Computed values

tetragonal BaO2 (space group I4/mmm) by r2SCAN+rVV10 → heat of formation -2.17 eV/atom; vs experiment: formation enthalpy -630 kJ/mol (tetragonal, 298 K)